First-principles data

Compound  Space group  System  Theory  Dilatation ΔV/V [%]
tetragonal Al2LuYO6  I-42m  at a pressure of 10 GPa  PBE  -4.532